crystal	symmetry	functional	result
B2InP2Sb	#156	PBEsol	bulk modulus 90 GPa
AgAlS4Si	#82	LDA	elastic Debye temperature 312.3 K